{"compound": "dehydrated amorphous SiO₂ with strained, exposed Si sites and 1.4 free OH/nm²", "system": "C atom (bonded to 2 H and 2 C; C-C 1.52 to 1.53 Å; one of 2 alike) of intact adsorbed HexSH, adsorbate coverage of 0.69 per nm²", "method": "HSE06 ΔSCF on r2SCAN+rVV10 geometries", "remark": "its lab check passed, but had no case like this; one small patch, and a learned potential made the glass; the surface is metastable, as it has a lower form", "core-level C 1s binding energy (from the vacuum level of the adsorbate-free surface, calibrated to one measured line) [eV]": 290.24}